Calculated properties

ZnIn2CdF6 (P4/mmm), at 3 GPa / vdW-DF-cx / V/N: 15.0 Å3/atom